First-principles data

[DFT-r2SCAN] LaPdBi in P4/nmm, no. 129: cell volume per atom = 27 Å3/atom
[DFT-r2SCAN] KBiF₄ in P4/mmm, no. 123: cell volume per atom = 16 Å3/atom
[DFT-r2SCAN] Lu2O2(SO4) in C2/c: cell volume per atom = 11 Å3/atom
[DFT-r2SCAN] Ca₃YNi₆ in Cm, no. 8: cell volume per atom = 18 Å3/atom
[DFT-r2SCAN] Ra₂Pd₂CuTl in Cm, no. 8: cell volume per atom = 29 Å3/atom
[r2SCAN+rVV10] Tl₈Sm₇InSe₁₆ in C2/m, no. 12: cell volume per atom = 29 Å3/atom
[DFT-r2SCAN] ThPd2Al3 in P6/mmm: cell volume per atom = 18 Å3/atom
[r2SCAN+rVV10] LiYTe2 in I41/amd: cell volume per atom = 29 Å3/atom